formula  system  method  remark  net s spin on the atom (in its PAW sphere) [electrons]  net p spin on the atom (in its PAW sphere) [electrons]  net d spin on the atom (in its PAW sphere) [electrons]
a-InGaZnO<sub>4</sub> (low density, 5.53 g/cc)  In atom (neighbours O at 2.09, 2.15, 2.16, 2.21, 2.24 and 2.42 Å; nearest metal Ga at 3.06 Å; 4.04 Å from the defect) at an O vacancy holding one H (charge 0; as H on metal; the missing O was bonded to 1 In and 2 Zn; nearest metals Zn at 1.3 Å, Zn at 2.1 Å, In at 2.1 Å, Ga at 3.1 Å and Zn at 3.7 Å)  HSE06 on r2SCAN geometries  a learned potential made the glass; it may ionize in a larger cell; this form is never the stable one in HSE06  0.006  0.001  0.000